Computed values

Nb3V2Ge (Cmmm) by PET-MAD-S 1.6 (machine-learned potential) -> Hill shear modulus 37.98 GPa, E_Hill 105.4 GPa, Γ-point frequency of the computational cell's topmost phonon branch 266.4 1/cm, mixing energy relative to V5Ge and Nb5Ge in the Cmmm structure 34.02 meV per atom, Poisson's ratio (Hill) 0.387, speed of sound (longitudinal, polycrystalline) 5.120 km/s
Rb2AgAuTe2 (P-6m2) by MACE-MPA-0 (machine-learned potential) -> Hill shear modulus 13.09 GPa, E_Hill 33.30 GPa, single-crystal elastic constant C11 66.22 GPa, single-crystal elastic constant C12 32.34 GPa, single-crystal elastic constant C13 8.02 GPa, single-crystal elastic constant C33 25.62 GPa
PbGe2SeTe2 (P3m1) by DFT-LDA -> Hill shear modulus 29.82 GPa, E_Hill 73.10 GPa, single-crystal elastic constant C11 101.7 GPa, single-crystal elastic constant C12 22.15 GPa, single-crystal elastic constant C13 28.18 GPa
Y3LuGa2B2 (Cm) by MACE-MPA-0 (machine-learned potential) -> Hill shear modulus 41.83 GPa, E_Hill 103.7 GPa, Γ-point frequency of the computational cell's topmost phonon branch 366.2 1/cm, Poisson's ratio (Hill) 0.240, speed of sound (longitudinal, polycrystalline) 4.432 km/s, transverse wave speed cT in a polycrystalline solid 2.592 km/s